First-principles data

Co<sub>2</sub>Sn<sub>3</sub>Ge (Pn-3m) by DFT (PBEsol) => compression modulus 114 GPa
Na<sub>2</sub>HgTe (Fm-3m) by DFT (PBEsol) => compression modulus 24 GPa
HfAuGa (F-43m) by PET-OMAD-S (machine-learned potential) => compression modulus 134 GPa
MoPt<sub>6</sub>Zn (P4/mmm) by MACE-MPA-0 (machine-learned potential) => compression modulus 242 GPa